an adlayer of NH3 on Ir(100), 1.19 nm² cell by RPBE//rev-vdW-DF2 → E_ads per adsorbate at 0.8 nm⁻² (average, negative = bound) -0.86 eV, E_ads per adsorbate at 3.4 nm⁻² (average, negative = bound) -0.62 eV, E_ads per adsorbate at 5.0 nm⁻² (average, negative = bound) -0.39 eV, E_ads per adsorbate at 6.7 nm⁻² (average, negative = bound) -0.19 eV